formula  symmetry  functional  result
LaAu$_4$AgGa$_2$  R$\bar{3}$m  r2SCAN meta-GGA  near-Fermi-level density of states (DOS, window half-width ≈ 0.4 eV) 0.333 states/eV per atom
Co$_4$Ag$_4$Cu$_3$Ru  Cm  r2SCAN meta-GGA  enthalpy of formation 0.3 eV atom⁻¹